compound & case & functional & remark & result \\
\hline
a-HfO2 with an OH site density of 6.7 sites/nm² & reaction Hf(NEtMe)4 → HfC12H32N4(H)* (in which the surface's O-H bond parts, with what it took from the surface in brackets; Hf(NEtMe)4 = tetrakis(ethylmethylamido)hafnium) at a full inhibitor layer of (dimethylamino)trimethylsilane (bound by SiMe3(NMe2) + H* → SiC3H9* + C2H7N; 2.5 per nm²), 1.19 nm² supercell, gas pressure 10 Pa & transition-state theory on HSE06-D3(BJ)//r2SCAN+rVV10 & not checked against measurements; a product has no bond to the surface, and might desorb; an unconfirmed saddle; one patch of a glass that a learned potential made; the product can fall back, so it assumes a further step that takes 1 s; with estimated vibrations & log10 of the net rate per site in s⁻¹, ignoring competing reactions (150 °C) -12.3; log10 of the net rate per site in s⁻¹, ignoring competing reactions (250 °C) -13.5; log10 of the net rate per site in s⁻¹, ignoring competing reactions (350 °C) -14.3 \\
TiN(111), with a full layer of O in the places of the next N, and H on one O in three & reaction O-H* + Hf(OtBu)4 → O-Hf(OtBu)3* + tBuOH (Hf(OtBu)4 = tetrakis(tert-butoxo)hafnium), 1.62 nm² cell, gas at 10 Pa & transition-state theory on optB88-vdW//r2SCAN+rVV10 & r2SCAN+rVV10 missed its lab check on sticking probabilities; a lower, reacted state exists; no saddle was found & log10 of the net rate per site in s⁻¹, ignoring competing reactions (150 °C) 4.1; log10 of the net rate per site in s⁻¹, ignoring competing reactions (250 °C) 4.0; log10 of the net rate per site in s⁻¹, ignoring competing reactions (350 °C) 3.9; log10 of the net rate per site in s⁻¹, ignoring competing reactions (450 °C) 2.7 \\
bare W(110) surface & reaction C4H11Si* → C4H9* + H2Si* at a full inhibitor layer of butylsilane (bound by SiH3(nBu) → SiC4H11* + ½ H2; 4.7 per nm²), lateral cell area: 1.48 nm² & transition-state theory on optB88-vdW//r2SCAN+rVV10 & r2SCAN+rVV10 missed its lab check on layers' densities and losses; a higher saddle may lie on the way; the product can fall back, so it assumes a further step that takes 1 s; the products may lie far above their lowest places; with estimated vibrations & log10 of the net rate per site in s⁻¹, ignoring competing reactions (150 °C) -18.8; log10 of the net rate per site in s⁻¹, ignoring competing reactions (250 °C) -15.2; log10 of the net rate per site in s⁻¹, ignoring competing reactions (350 °C) -12.8; log10 of the net rate per site in s⁻¹, ignoring competing reactions (450 °C) -11.1 \\
bare Cu(100) & reaction Ru(EtCp)2 → C14H17Ru* + H* (by C-H scission; Ru(EtCp)2 = bis(ethylcyclopentadienyl)ruthenium) at a full inhibitor layer of butanethiol (bound by BuSH → C4H9S* + ½ H2; 5.9 per nm²), less one molecule per cell,, 1.01 nm² cell, gas at 10 Pa & transition-state theory on r2SCAN+rVV10 & not checked against measurements; a higher saddle may lie on the way; a surface atom is drawn up, over an unknown barrier; assumes that the H is carried off; crowded by its periodic images; the reference layer relaxed to a lower form; with estimated vibrations & log10 of the net rate per site in s⁻¹, ignoring competing reactions (150 °C) -22.3; log10 of the net rate per site in s⁻¹, ignoring competing reactions (250 °C) -18.2; log10 of the net rate per site in s⁻¹, ignoring competing reactions (350 °C) -15.4 \\
amorphous SiO2 with 4.1 OH per nm² & reaction O-H* + RuCpEt(CO)2 → O-Ru(C5H5)(CO)2* + C2H6 (RuCpEt(CO)2 = dicarbonyl(cyclopentadienyl)(ethyl)ruthenium) at a full inhibitor layer of acetic acid (bound by AcOH + OH* → C2H3O2* + H2O; 3.4 per nm²), 1.45 nm² cell, gas at 10 Pa & transition-state theory on r2SCAN+rVV10 & not checked against measurements; a higher saddle may lie on the way; a spectator ligand has slipped on or left its metal; an unconfirmed saddle; one patch of a glass that a learned potential made; the separated products may be too high; the slab has a lower form; with estimated vibrations & log10 of the net rate per site in s⁻¹, ignoring competing reactions (150 °C) -31.1; log10 of the net rate per site in s⁻¹, ignoring competing reactions (250 °C) -25.4; log10 of the net rate per site in s⁻¹, ignoring competing reactions (350 °C) -21.5 \\